{"formula": "CaAg6Ga2", "sg": "P4/mmm", "xc": "MACE-MPA-0 (machine-learned potential)", "remark": "doubtful: it relaxed to a cell whose proportions differ from the given one's by over 8%", "elastic constant C44 [GPa]": 30.42, "Poisson's ratio (Hill average)": 0.365, "longitudinal speed of sound in a polycrystal [km/s]": 3.228, "transverse speed of sound in a polycrystal [km/s]": 1.486, "elastic Debye temperature [K]": 183.7}
{"formula": "tetragonal Ta₂Sn", "sg": "I4/mmm, tetragonal", "xc": "HSE06", "elastic constant C13 [GPa]": 114.5, "elastic constant C33 [GPa]": 335.6, "elastic constant C44 [GPa]": 104.0, "Poisson's ratio (Hill average)": 0.273, "longitudinal speed of sound in a polycrystal [km/s]": 4.691, "transverse speed of sound in a polycrystal [km/s]": 2.620}
{"formula": "triclinic ZnSnGePAs", "sg": "P1, triclinic", "xc": "PET-MAD-S 1.6 (machine-learned potential)", "bulk modulus [GPa]": 61}
{"formula": "trigonal Hf₂SnS₄Se₂", "sg": "P3m1, trigonal", "xc": "HSE06+D3", "volume [Å³/atom]": 24.0}
{"formula": "C4H8N10O8", "sg": "P-1", "case": "at 4.5 GPa", "xc": "PBEsol+D3(BJ)", "calculated smallest direct gap [eV]": 2.661}
{"formula": "V3ReS6Se2", "sg": "Imm2", "case": "on the lattice of Ta3ReS6Se2", "xc": "HSE06+D3(BJ)", "largest spin moment on one atom [μB]": 1.238}
{"formula": "Rb4KNaSb2", "sg": "P-6m2", "xc": "optB86b-vdW", "calculated smallest direct gap [eV]": 0.267}
{"formula": "rhombohedral Ca₂RuCuO₆", "sg": "R3, rhombohedral", "case": "fixed Ca₂RuAgO₆ cell", "xc": "HLE16", "largest spin moment on one atom [μB]": 1.366}
{"formula": "triclinic Ba₂Cu₂Cd₂Te₅", "sg": "P1, triclinic", "case": "under 1.5 GPa pressure", "xc": "r²SCAN", "hole mass (harmonic mean over directions) [m_e]": 0.415}
{"formula": "hexagonal SrIr₃Al₂", "sg": "P6/mmm, hexagonal", "xc": "RPA@r²SCAN", "energy of formation [eV/atom]": -0.63}
{"formula": "triclinic TiGeSe₄O₁₂", "sg": "P1̄, triclinic", "xc": "sX-LDA", "calculated band gap [eV]": 4.38}
{"formula": "CdMg7S6Se2", "sg": "P3m1", "xc": "MACE-MPA-0 (machine-learned potential)", "remark": "without LO-TO splitting", "top optical phonon [cm-1]": 377}
{"formula": "orthorhombic Mg₂VO₃", "sg": "Immm, orthorhombic", "case": "-1% uniaxial deformation along [010]", "xc": "r²SCAN", "remark": "doubtful", "hole mass (harmonic mean over directions) [m_e]": 3.184}
{"formula": "trigonal SnGeSi", "sg": "P3̄m1, trigonal", "xc": "r²SCAN", "density of states within about 0.2 eV of the Fermi level [states/eV per atom]": 0.175}
{"formula": "Pd4Cd3Al", "sg": "I4/mmm", "xc": "optPBE-vdW", "density of states within about 0.2 eV of the Fermi level [states/eV per atom]": 0.391}
{"formula": "LaYbSe2S", "sg": "Cmc21", "case": "+0.75% uniaxial strain along [010]", "xc": "HSE06", "lattice constant a [Å]": 3.976, "lattice constant b [Å]": 12.99, "lattice constant c [Å]": 9.984, "density [g/cm³]": 6.468, "mean distance to the nearest neighbour [Å]": 2.783, "shortest distance from Se to its first shell of neighbours [Å]": 2.728}
{"formula": "In2Ti2Al3Sb7", "sg": "R3m", "xc": "PBEsol", "energy of formation [eV/atom]": -0.03}
{"formula": "hexagonal Ti₂Se₃Te", "sg": "P6̄m2, hexagonal", "case": "-2.4% uniaxial deformation along [0001]", "xc": "rSCAN", "density of states within about 0.4 eV of the Fermi level [states/eV per atom]": 0.553}
{"formula": "hexagonal ZrNi₂Hg₃", "sg": "P6/mmm, hexagonal", "xc": "PET-OMat-S (machine-learned potential)", "lowest optical phonon at the zone centre (negative if imaginary) [cm⁻¹]": -60.37}
{"formula": "Zr5Se8Te2", "sg": "P3m1", "case": "-1% biaxial strain in the (0001) plane", "xc": "r²SCAN+rVV10", "density of states within about 0.4 eV of the Fermi level [states/eV per atom]": 0.200, "energy relative to the unstrained cell [meV/atom]": 2.311, "mean in-plane stress, positive in tension [GPa]": -1.312}
{"formula": "monoclinic SiO₂", "sg": "Cc, monoclinic", "xc": "HSE06", "mean electron mass [m_e]": 0.57, "experiment": "SiO2 (amorphous): electron mass 0.5 m_e (film, tunnelling effective mass, thermally grown thin oxide, Fowler-Nordheim tunnelling)"}
{"formula": "trigonal MoSn₂S₆", "sg": "P3̄1m, trigonal", "xc": "r²SCAN+rVV10", "lattice constant a [Å]": 6.339, "lattice constant c [Å]": 5.654, "density [g/cm³]": 4.436, "mean distance to the nearest neighbour [Å]": 2.459}
{"formula": "rhombohedral KTlBa₂Br₆", "sg": "R3, rhombohedral", "xc": "PET-OMAD-S (machine-learned potential)", "energy of formation [eV/atom]": -1.90}
{"formula": "LaInCdTeSe2", "sg": "Pm", "xc": "PBEsol", "volume [Å³/atom]": 31.6}
{"formula": "monoclinic La₄SbP₂Se", "sg": "P2/m, monoclinic", "xc": "MACE-MPA-0 (machine-learned potential)", "shear modulus (Hill average) [GPa]": 39.02, "Young's modulus (Hill average) [GPa]": 97.31, "Poisson's ratio (Hill average)": 0.247, "longitudinal speed of sound in a polycrystal [km/s]": 4.502, "transverse speed of sound in a polycrystal [km/s]": 2.611, "elastic Debye temperature [K]": 278.6}
{"formula": "K2NiF4-type Ca₂GeO₄", "sg": "I4/mmm, tetragonal", "case": "biaxial ε∥ = -0.75%, (100) plane", "xc": "LDA", "calculated band gap [eV]": 3.35}
{"formula": "orthorhombic Fe₄CoCu₃B₄", "sg": "Amm2, orthorhombic", "xc": "r²SCAN", "energy of formation [eV/atom]": -0.05}
{"formula": "trigonal ScBN₂", "sg": "P3m1, trigonal", "xc": "GW (G0W0 from HSE06)", "calculated smallest direct gap [eV]": 3.431}
{"formula": "tetragonal Y₂TiIrSi₂", "sg": "P4̄m2, tetragonal", "xc": "revTPSS", "calculated band gap [eV]": 0.00}
{"formula": "orthorhombic MgCdZn₂O₄", "sg": "Pmm2, orthorhombic", "xc": "PBEsol", "remark": "doubtful", "hole mass (harmonic mean over directions) [m_e]": 0.530}
{"formula": "monoclinic Cd₂Ge₃O₈", "sg": "C2/m, monoclinic", "case": "+1.2% uniaxial deformation along [100]", "xc": "PBEsol", "remark": "doubtful", "hole mass (harmonic mean over directions) [m_e]": 1.851}
{"formula": "tetragonal LiHg₂TlSe₄", "sg": "I4̄2m, tetragonal", "case": "fixed LiHg₂TlS₄ cell", "xc": "HSE06", "calculated band gap [eV]": 1.07}